Calculated properties

Q: What does detailed balance with unit sticking on r2SCAN+rVV10//rev-vdW-DF2 give for AlH2Cl on the Al/Ni-terminated (110) surface of NiAl (remark: the same calculation in rev-vdW-DF2 missed its lab check on binding energies)?
A: The log10 of the desorption rate constant in s⁻¹ at 200 °C is -7.7, the log10 of the desorption rate constant in s⁻¹ at 300 °C is -3.4 and the log10 of the desorption rate constant in s⁻¹ at 400 °C is -0.5.

Task: estimate the LAK on r2SCAN geometries result for a Ga atom (neighbours O at 1.84, 1.84 and 1.94 Å; nearest metal Ga at 3.14 Å; 1.8 Å from the defect) with the most spin in its sphere at an O vacancy (charge +1; the missing O was bonded to 2 In and 1 Ga; nearest metals Ga at 1.8 Å, In at 2.5 Å, In at 2.5 Å, Zn at 2.9 Å and Ga at 3.0 Å) in amorphous mixed oxide of indium, gallium and zinc in the atomic proportions 2:3:1 (remark: a learned potential made the glass; it may ionize in a larger cell; this form is never the stable one in HSE06).
Answer: Ns↑ − Ns↓ in the atom's PAW sphere 0.139 electrons, p contribution to the atom's net spin in its projector augmented-wave (PAW) sphere 0.099 electrons and on-site d spin population (PAW sphere) 0.003 electrons

Task: estimate the RPBE//rev-vdW-DF2 result for NbH3Cp2 adsorbed on Si-terminated NbSi2(10-12) precovered with 4.9 I per nm² (simulation cell of 2.05 nm² in the surface plane) (remark: the same calculation in rev-vdW-DF2 missed its lab check on clean surfaces; the surface itself rearranges).
Answer: ΔE_ads (negative for stable adsorption) 0.47 eV and change in adsorption energy relative to the clean surface (positive = weaker binding) 0.62 eV

Q: What does transition-state theory on rev-vdW-DF2//r2SCAN+rVV10 give for the reaction N-H* + MoCl5 → N-MoCl4* + HCl (first ligand exchange) on β-Si3N4(0001) terminated with 6.0 NH2 and 6.0 NH groups per nm² (1.50 nm² slab cell) (remark: r2SCAN+rVV10 missed its lab check on barriers; a lower path may exist)?
A: The log10 of the surface reaction rate constant in s⁻¹, starting from the adsorbed state, at 100 °C is 6.0, the log10 of the surface reaction rate constant in s⁻¹, starting from the adsorbed state, at 200 °C is 7.2, the log10 of the surface reaction rate constant in s⁻¹, starting from the adsorbed state, at 300 °C is 8.0 and the log10 of the surface reaction rate constant in s⁻¹, starting from the adsorbed state, at 400 °C is 8.6.

Q: What does PBEsol on r2SCAN+rVV10 geometries give for a free-standing (101) film of 5 cation layers cut from polar orthorhombic (Pca21) HfO2 (polar axis c, bare) (remark: not checked against measurements; it may have no barrier to the lower form; only metastable)?
A: The vacuum level (VL) offset of the +P face with respect to the −P face is -1.10 eV.

Task: estimate the r²SCAN result for an O atom (neighbours Ga at 1.80 Å (which has 4 O), Ga at 1.91 Å (5 O), In at 2.18 Å (5 O); 1.93 Å from the defect) at an O vacancy (charge +2; the missing O was bonded to 1 In, 2 Ga and 1 Zn; nearest metals Ga at 2.1 Å, In at 2.2 Å, Ga at 2.3 Å, Zn at 2.4 Å and Ga at 3.6 Å) in a-InGaZnO4 (cooling rate 270 K/ps) (remark: such values missed their lab check; a learned potential made the glass).
Answer: ¹⁷O quadrupolar coupling constant C_Q 6.00 MHz and EFG tensor asymmetry 0.11

Q: What does ωB97M-V//ωB97X-D3(BJ) give for the gas-phase dissociation BMe2(O2CH) → BMe2 + O2CH (remark: not checked against measurements)?
A: The bond dissociation energy (BDE) at 0 K is 5.79 eV.

Q: What does PBE0-D3(BJ) give for gaseous AgCl(NMe3)?
A: The distance from the central Ag to the ligand Cl atom is 2.272 Å, the distance from the central Ag to the ligand N atom is 2.185 Å, the IAO charge on the central Ag is 0.50 e and the QTAIM charge on the central Ag is 0.45 e.

Task: estimate the rev-vdW-DF2//r2SCAN+rVV10 result for initially clean Al(110) after adsorption of 13.3 H atoms per nm² (lateral cell area of 0.90 nm²) (remark: a rebuilt layer, which a real surface needn't reach; r2SCAN+rVV10 missed its lab check on level shifts).
Answer: work function 4.62 eV and ΔΦ relative to the unmodified surface 0.36 eV

Task: estimate the GGA-PBEsol result for the perovskite compound SrSnO3 ((001)-oriented film under -1% biaxial strain, space group P21/m, pseudocubic setting with a ≤ b) (remark: the same calculation in PBEsol on the r2SCAN+rVV10 structure missed its lab check).
Answer: optical dielectric constant along the a axis 4.43, ε∞ along b 4.42 and ε∞ (E ∥ c) 4.48

Task: estimate the optB88-vdW//r2SCAN+rVV10 result for the reaction C6H18NSi2* + H2O → SiMe3(NHSiMe3) + OH* at a full inhibitor layer of hexamethyldisilazane (bound by SiMe3(NHSiMe3) → Si2C6H18N* + ½ H2; 1.9 per nm²) on Ru (0001), bare (lateral cell area: 1.57 nm²) (remark: r2SCAN+rVV10 missed its lab check on layers' densities and losses).
Answer: reaction barrier from the adsorbed state 0.85 eV, ETS − E(separated reactants) 0.36 eV, largest barrier from any local minimum along the path 1.04 eV, reaction energy from the separated reactants to the adsorbed products -0.34 eV, energy of the separated products relative to the separated reactants 0.74 eV and E_des of the gaseous product 1.08 eV

Task: estimate the RPBE result for a periodically ordered alloy containing 1 Sc_Al per 8 Al lattice sites in aluminum nitride (P6_3mc) (wurtzite-type, uncharged Al7ScN8 cell in space group P3m1, under pure shear stress along [-12-10] on (10-10), remaining stresses relaxed).
Answer: Cauchy shear stress at 21% shear strain 13.0 GPa and Cauchy shear stress at 24.5% shear strain 12.7 GPa

Q: What does rev-vdW-DF2//r2SCAN+rVV10 give for the reaction PH2C(CH3)3(g) → PHC(CH3)3* + H* (dissociative adsorption) at two bonded surface atoms (bare Si and bare Si) on otherwise H-terminated Si(110) (1.25 nm² slab cell) (remark: r2SCAN+rVV10 missed its lab check on barriers)?
A: The energy barrier measured from the adsorbed state is 0.70 eV, the saddle-point energy relative to the separated reactants is -0.70 eV and the activation energy for the back reaction is 1.28 eV.

Q: What does ωB97M-V//r2SCAN+rVV10 with a CCSD(T) cluster correction give for the reaction Ge2H6(g) + H* → GeH3* + GeH4(g) (exchange with a surface group; the molecule's Ge atom gives one of its own H atoms to the leaving group, and takes the surface's) at a surface Si atom on H-passivated Si(001)-(2×1) with one C atom immediately below the reaction site (2.36 nm² slab cell) (remark: not checked against measurements)?
A: The energy barrier measured from the adsorbed state is 1.78 eV, the saddle-point energy relative to the separated reactants is 1.31 eV, the Eb,rev referenced to the adsorbed products is 1.68 eV and the maximum uphill energy along the full pathway through desorption, from any state to any later one is 1.78 eV.

Q: What does r2SCAN with semicore states give for an O atom (bonded to 2 In and 1 Ga at 1.83 to 2.12 Å) in amorphous InGaO_x (In/Ga = 1/1) (melt-quench model no. 1, without defects) (remark: such values missed their lab check; a learned potential made the glass)?
A: The ¹⁷O quadrupolar coupling constant C_Q is 6.07 MHz.

Q: What does rev-vdW-DF2 give for the reaction Co(iPr-amd)* → Co(CH3CH(CH3)NC(CH3)NC(CH3)CH3)* + H* on Co/Si-terminated CoSi(100) (iPr-amd: N,N'-diisopropylacetamidinate) (remark: this method puts whole depositions too far uphill)?
A: The reaction energy with each species adsorbed separately is 0.18 eV.

Task: estimate the ωB97M-V//ωB97X-D3(BJ) result for dissociative electron attachment to gas-phase SiHFClBr yielding F⁻ and SiHClBr (remark: not checked against measurements).
Answer: minimum energy thermochemically required for the reaction at 0 K 3.26 eV

Q: What does PBEsol on HSE06 geometries give for the model's 5 O atoms bonded to two Hf and one Si in the amorphous HfO2 in a stack of Al-doped HfO2/SiO2 dielectric stack on the (001) surface of silicon (remark: atoms' shifts narrowly missed their lab check; one small model of the interface; includes this model's interface dipole)?
A: The mean ΔEB(O 1s) (initial state, relative to mean EB inside amorphous SiO2 on the channel top surface) is 0.75 eV, the minimum initial-state ΔBE(O 1s) vs. the interior average of the amorphous SiO2 on top of the channel is 0.54 eV and the highest O 1s binding-energy shift in the initial-state approximation, referenced to the average inside the amorphous SiO2 on top of the channel is 0.96 eV.

Q: What does TASK give for H_i point defect near the interface of a-Al2O3 on a-InGaZnO4 (0.1 Å from interface 2 in a-Al2O3, bonded to 1 O for q = +1 and to 1 Ga for q = -1) (remark: one site in one model; shallow levels aren't counted; its depth differs with its charge)?
A: The most stable charge state over the full EF range of the a-InGaZnO4 bandgap is 1 e.

Q: What does PBE0-D3(BJ)//ωB97X-D3(BJ) give for the gas-phase dissociative electron attachment e⁻ + HfCl2(NMe2)2 → HfCl2(NMe2) + NMe2⁻ (remark: not checked against measurements)?
A: The minimum energy thermochemically required for the reaction at 0 K is 3.61 eV.

Q: What does r2SCAN ΔSCF on r2SCAN+rVV10 geometries give for a C atom (in C2H6N; bonded to 3 H and N; one of 6 alike) of reacted Sn(NMe2)4 (split into C2H6NSn (on Si and Ti), 2 × C2H6N (on Ti) and C2H6N (on Si)) on bare C54-TiSi2(001) (coverage 0.64 per nm²) (remark: not checked against measurements; the thin slab distorts; the surface is metastable, as it has a lower form; other products may be lower)?
A: The Fermi-referenced carbon 1s binding energy plus the adsorbate-free surface's work function, minus the 1s binding energy of carbon bonded to 3 H and N in gaseous Sn(NMe2)4 is -1.71 eV, the initial-state ΔBE of C 1s (reference: C bonded to 3 H and N in Sn(NMe2)4 vapor, work function of the adsorbate-free surface added) is 0.41 eV and the final-state (screening) part of the C 1s shift (relative to C bonded to 3 H and N in gaseous Sn(NMe2)4, after adding the adsorbate-free surface's work function) is -2.12 eV.

Q: What does HSE give for Pt on Ge's site in diamond-cubic Ge (Fd-3m) (net spin 1 μB at charge -1 and 0 μB at charge -2) (remark: the spin is unsure; such energies were too low in their lab check)?
A: The vertical optical transition energy for electron ionization at q = -2 is 0.22 eV and the vertical emission energy for radiative hole capture at charge state -2 is 0.57 eV.

Task: estimate the transition-state theory on r2SCAN+rVV10 result for the reaction Hf(NMe2)4 → C8H23HfN4* + H* (by C-H scission; Hf(NMe2)4 = tetrakis(dimethylamido)hafnium) at a full inhibitor layer of pivalic acid (bound by tBuCOOH → C5H9O2* + ½ H2; 3.4 per nm²), less one molecule per cell, on Cu (111), bare (lateral cell area 1.48 nm², under 10 Pa of gas) (remark: not checked against measurements; the inhibitors move aside, over an unknown barrier; with estimated vibrations).
Answer: Arrhenius activation energy Ea with the adsorbed state as initial state, T = 250 °C 1.54 eV, log10 of the forward prefactor in s⁻¹ at 250 °C, with the adsorbed state as the initial state 13.1, log10(k/s⁻¹) from the adsorbed state at 250 °C -1.8 and log10 of the reaction probability per surface collision at 250 °C -7.5

Q: What does r2SCAN+rVV10//rev-vdW-DF2 give for cyclo[C(CHCH3)CHCH(O)CHCHCH]_ad + O_ad → cyclo[C(CHCH2)CHCH(O)CHCHCH]_ad + OH_ad on the (111) surface of Mo (remark: the same calculation in rev-vdW-DF2 missed its lab check)?
A: The activation energy relative to the separately adsorbed reactants is 0.91 eV.

Q: What does HSE06 ΔSCF on r2SCAN+rVV10 geometries give for a C atom (bonded to 3 H and B; C-B 1.62 Å; one of 2 alike) of intact adsorbed BMe3 on amorphous Al2O3 with a surface OH density of 7.2 nm⁻² (adsorption density 0.90 nm⁻²) (remark: its lab check passed, but had no case like this; one small patch, and a learned potential made the glass; the surface is metastable, as it has a lower form)?
A: The C 1s binding energy (referenced to the vacuum level of the adsorbate-free surface, calibrated to one measured line) is 288.26 eV.

Q: What does rev-vdW-DF2 give for cleavage of hydrogen from surface-bound CH3O, with HCHO and H both staying adsorbed, on Al3Ti(110) terminated by aluminum (remark: this method missed its lab check)?
A: The activation energy from the adsorbed reactant is 1.44 eV.

Q: What does r2SCAN on r2SCAN+rVV10 geometries give for one CO2 molecule in hydrogenated amorphous silicon carbon nitride (SiCN:H) with 39 at.% H (model composition Si36N22C28H54) (energetically preferred site in one glass model, centered 2.51 Å from the nearest atom of the unperturbed network, closest approach O–H at 2.20 Å) (remark: not checked against measurements; the glass is a bond-switching model; for the intact gas, which may also react with the glass)?
A: The binding energy of the dissolved species in the host (free gas as zero, negative if bound) is -0.27 eV.

Q: What does r2SCAN-D4//PBE0-D3(BJ) give for the gas-phase reaction Ta(NMe2) → Ta + NMe2 (remark: not checked against measurements; spin-orbit coupling is treated only roughly)?
A: The bond strength as the dissociation enthalpy at T = 298 K is 321.0 kJ mol⁻¹.

Q: What does PBEsol on r2SCAN geometries give for magnesium replacing iridium at the intrinsic stacking fault on the (111) plane in iridium (Fm-3m) (remark: not checked against measurements)?
A: The segregation energy at the site closest to the fault plane (negative = bound) is -0.354 eV.

Task: estimate the DD-PBE0 on HSE06 geometries result for the (Mg_Zn–V_Zn) defect complex in zinc oxide (0 charge state, S = 1, near-C1 symmetry).
Answer: net spin magnetization summed over all Mg sites 0.00 electrons, net spin magnetization summed over all O sites 1.96 electrons and net spin magnetization summed over all Zn sites 0.04 electrons

Task: estimate the r2SCAN+rVV10 result for wurtzite Al0.67Sc0.33N with Zn on 8.33% of the cation sites and O on 8.33% of the anion sites (stress-free, one quasi-random Al28Sc16Zn4N44O4 cell).
Answer: ε⊥^S (static, E ⊥ c) 9.45 and low-frequency dielectric constant for E ∥ c, clamped cell 16.09

Q: What does r2SCAN-D4//ωB97X-D3(BJ) give for the gas-phase ion-pair dissociation e⁻ + CHClBrI → CClBrI⁺ + H⁻ + e⁻ (remark: not checked against measurements)?
A: The minimum energy thermochemically required for the reaction at 0 K is 10.71 eV.